{"formula": "amorphous SiO2 surface with 1.4 free OH/nm²", "case": "etch step (*O)3Si(OH) + HF(g) + NH3(g) → (*O)3SiF + H2O(g) + NH3(g) (HF replacing OH, with NH3 as the proton's relay), at the silicon atom originally bound to oxygen at 1.62, 1.63, 1.65 and 1.66 Å, with the 1.62 Å bond being cleaved, 1.45 nm² slab model", "xc": "rev-vdW-DF2//r2SCAN+rVV10", "remark": "r2SCAN+rVV10 missed its lab check on barriers; a lower path may exist; one patch of a glass that a learned potential made; one site of one small amorphous model; the surface is metastable, as it has a lower form", "activation barrier (from the adsorbed state) [eV]": 0.69, "transition-state energy (relative to the separated reactants) [eV]": -0.76, "reverse barrier (from an intermediate) [eV]": 0.46, "overall barrier (largest rise from any state to a later one, desorption included) [eV]": 1.08}
{"formula": "β-Si3N4(0001) with 6.0 NH2 and 6.0 NH per nm²", "case": "etch step (*N)2(*NH)SiH + H2O(g) → (*N)2SiH(OH)···*NH2 (H2O adding across the Si-N back bond (to *NH)), 1.50 nm² cell", "xc": "RPBE//r2SCAN+rVV10", "remark": "r2SCAN+rVV10 missed its lab check on barriers", "activation barrier (from the adsorbed state) [eV]": 1.88}